Simulation summary

HISS gives Pd<sub>2</sub>Cd in #12 (cell parameters taken from Pd<sub>2</sub>In) a calculated band gap of 0.00 eV.